First-principles data

At the DFT-r2SCAN level, Pt diffusion along the Σ9 (221)[1-10] symmetric tilt grain boundary in fcc Cu (remark: this method missed its lab check) shows a migration barrier of the Pt_Cu–V_Cu complex in the [1-10] direction of 0.65 eV, a migration barrier of the Pt_Cu–V_Cu complex in the [11-4] direction of 0.65 eV and an Em of the Pt interstitial/interstitialcy along [1-10] of 0.60 eV.